First-principles data

| compound | system | theory | binding energy (positive if they attract) (Mg_Hf(-2) + v_O(+2) → Mg_Hf–v_O(0)) [eV] | binding energy (positive if they attract) (Mg_Hf(-2) + v_O(+1) → Mg_Hf–v_O(-1)) [eV] | binding energy (positive if they attract) (Mg_Hf(-2) + v_O(0) → Mg_Hf–v_O(-2)) [eV] | binding energy (positive if they attract) (Mg_Hf(-2) + v_O(-2) → Mg_Hf–v_O(-4)) [eV] |
|---|---|---|---|---|---|---|
| ferroelectric orthorhombic HfO₂ | V(O)–Mg(Hf) pair | r2SCAN | 1.52 | 0.81 | 0.10 | -0.48 |